compound & functional & remark & adatom–Pd bond length (shortest) at the most stable site [Å] & adsorption height at the most stable site, measured from the clean surface's topmost atom [Å] & Bader charge q in the most favorable site [e] & unsigned Hirshfeld spin moment of the adatom in its ground-state adsorption site [μB] \\
\hline
V adatom on Pd(100) & PBEsol & the adatom is metastable, as it's lower once it enters or rearranges the surface & 2.25 & 0.78 & 1.07 & 0.00 \\